monoclinic LaCO (space group C2/m), start: r²SCAN by G0W0 from r2SCAN → E_g,dir − E_g (G0W0 on r2SCAN) 0.00 eV